C4Mo2SiTi (space group No. 156), neutral O in an interstitial position, 32 atoms/cell by DFT-HSE06 -> average DOS within approximately ±0.4 eV of the Fermi level 0.192 states/eV per atom
AsBi2La4Te (space group No. 10) by optB88-vdW -> average DOS within approximately ±0.4 eV of the Fermi level 0.367 states/eV per atom
YCo4Ga8 (space group I4/mmm) by DFT-PBEsol -> average DOS within approximately ±0.4 eV of the Fermi level 0.727 states/eV per atom
Al7CoNi3Rh3 (space group No. 1), neutral Ni vacancy (next to 8 Al, 2 Co and 4 Rh), 28 atoms/cell by DFT-PBEsol -> average DOS within approximately ±0.4 eV of the Fermi level 0.456 states/eV per atom
Al5SrZn2 (space group No. 71), Tl dopant on an Al site (7-fold site), sublattice concentration 1/20 by DFT-PBEsol -> average DOS within approximately ±0.4 eV of the Fermi level 0.305 states/eV per atom
Co2FeGa (space group No. 225), Pd dopant on a Co site, sublattice concentration 1/16 by DFT-PBEsol -> average DOS within approximately ±0.4 eV of the Fermi level 0.575 states/eV per atom, spin polarization around the Fermi energy -29.94 %, net magnetic moment of the simulation cell (spin only) 40.66 Bohr magnetons, largest atomic spin magnetic moment 2.809 Bohr magnetons
Al3RuSc2 (space group No. 194) by DFT-r2SCAN -> average DOS within approximately ±0.4 eV of the Fermi level 0.571 states/eV per atom
NbPt9Zr2 (space group No. 123), neutral Nb-on-Zr antisite, 24 atoms/cell by DFT (LDA) -> average DOS within approximately ±0.4 eV of the Fermi level 0.836 states/eV per atom
Cd8MgS2Se4SnTe4 (space group No. 10) by DFT-r2SCAN -> average DOS within approximately ±0.4 eV of the Fermi level 0.097 states/eV per atom
Si7Sn3 (space group No. 44), neutral Sn vacancy (site 1 of 3), 30 atoms/cell by DFT-r2SCAN -> average DOS within approximately ±0.4 eV of the Fermi level 0.097 states/eV per atom
Ag2NbPd9 (space group No. 123), neutral Ag-on-Pd antisite (site 2 of 4), 24 atoms/cell by TM -> average DOS within approximately ±0.4 eV of the Fermi level 0.763 states/eV per atom
La4AgAu3Si4 (space group Imm2) by DFT-r2SCAN -> average DOS within approximately ±0.4 eV of the Fermi level 0.466 states/eV per atom, polycrystalline shear modulus in the Voigt-Reuss-Hill approximation 45.59 GPa, VRH Young's modulus 117.2 GPa, Poisson's ratio (Voigt–Reuss–Hill average) 0.285, isotropic aggregate VP 4.335 km/s, transverse wave speed cT in a polycrystalline solid 2.378 km/s
Ag2CrO2 (space group No. 164) by DFT-PBEsol -> average DOS within approximately ±0.4 eV of the Fermi level 0.432 states/eV per atom, spin polarization around the Fermi energy 86.47 %, largest atomic spin magnetic moment 2.296 Bohr magnetons
CoMo5Ru8 (space group No. 8), W dopant on a Mo site (next to 8 Mo and 4 Ru), sublattice concentration 1/15 by DFT-HSE06 -> average DOS within approximately ±0.4 eV of the Fermi level 0.739 states/eV per atom
FeSbV (space group No. 194), neutral vanadium-on-Fe antisite, 36 atoms/cell by DFT-r2SCAN (remark: doubtful) -> average DOS within approximately ±0.4 eV of the Fermi level 0.926 states/eV per atom, spin polarization around the Fermi energy -11.52 %, net magnetic moment of the simulation cell (spin only) 25.55 Bohr magnetons, largest atomic spin magnetic moment 2.265 Bohr magnetons
Ti2SnS6 (space group P-31m) by DFT (LDA) -> average DOS within approximately ±0.4 eV of the Fermi level 0.245 states/eV per atom
CaGe2NiRu (space group No. 119) by DFT (LDA) -> average DOS within approximately ±0.4 eV of the Fermi level 0.458 states/eV per atom
Hf4NbS10 (space group No. 12), Sb dopant on a S site (site 3 of 5), sublattice concentration 1/30 by HSE06+D3(BJ) (remark: doubtful: the cells may differ in a second way, such as a distortion that only some of them made, so their differences needn't come from the stated change) -> average DOS within approximately ±0.4 eV of the Fermi level 0.058 states/eV per atom
Au2BaGaGe (space group No. 67), In dopant on a Ga site, sublattice concentration 1/6 by WC -> average DOS within approximately ±0.4 eV of the Fermi level 0.490 states/eV per atom
full-Heusler GaRu2V, neutral Ga-on-vanadium antisite, 32 atoms/cell by SOGGA -> average DOS within approximately ±0.4 eV of the Fermi level 0.422 states/eV per atom
NiPd2Sc (space group No. 123), neutral Pd-on-Sc antisite, 32 atoms/cell by HISS (remark: doubtful: the cells may be in different spin or electronic states, so their differences needn't come from the stated change) -> average DOS within approximately ±0.4 eV of the Fermi level 0.196 states/eV per atom, spin polarization around the Fermi energy -20.17 %, net magnetic moment of the simulation cell (spin only) 7.516 Bohr magnetons, largest atomic spin magnetic moment 0.976 Bohr magnetons
H-phase AlNTi2, Ta dopant on an Al site, sublattice concentration 1/8 by HISS+SOC -> average DOS within approximately ±0.4 eV of the Fermi level 0.325 states/eV per atom
Ca5Pb3 (space group No. 193), In dopant on a Pb site, sublattice concentration 1/12 by DFT (LDA) -> average DOS within approximately ±0.4 eV of the Fermi level 0.657 states/eV per atom
NbRh5Si (space group P4/mmm), neutral Si vacancy, 28-atom cell by DFT-PBEsol -> average DOS within approximately ±0.4 eV of the Fermi level 0.881 states/eV per atom
AgMg4SrZn2 (space group No. 166), Au dopant on an Ag site, sublattice concentration 1/4 by AM05 -> average DOS within approximately ±0.4 eV of the Fermi level 0.430 states/eV per atom
Ba3Bi2In2Sb2 (space group No. 8) by AM05 -> average DOS within approximately ±0.4 eV of the Fermi level 0.240 states/eV per atom
Al2Ba2CaPt7 (space group No. 166), neutral Pt-on-Al antisite, 48 atoms/cell by DFT-HSE06 -> average DOS within approximately ±0.4 eV of the Fermi level 0.314 states/eV per atom
PdPtTi (space group No. 62) by HISS -> average DOS within approximately ±0.4 eV of the Fermi level 0.402 states/eV per atom
C6CrTa5 (space group No. 2), neutral C vacancy (next to 1 Cr and 5 Ta), 36 atoms/cell by r2SCAN+rVV10 -> average DOS within approximately ±0.4 eV of the Fermi level 0.301 states/eV per atom, spin polarization around the Fermi energy 7.12 %, net magnetic moment of the simulation cell (spin only) 6.707 Bohr magnetons, largest atomic spin magnetic moment 2.363 Bohr magnetons
Cu5Pd5Y2 (space group No. 47), Pt dopant on a Pd site (next to 4 Cu, 5 Pd and 3 Y), sublattice concentration 1/10 by DFT-HSE06 -> average DOS within approximately ±0.4 eV of the Fermi level 0.261 states/eV per atom
Pd3SSeTe4 (space group No. 8) by DFT-r2SCAN -> average DOS within approximately ±0.4 eV of the Fermi level 0.443 states/eV per atom
BaCu2Ni (space group No. 160), neutral Cu vacancy (site 2 of 2), 32 atoms/cell by r2SCAN+rVV10 -> average DOS within approximately ±0.4 eV of the Fermi level 0.570 states/eV per atom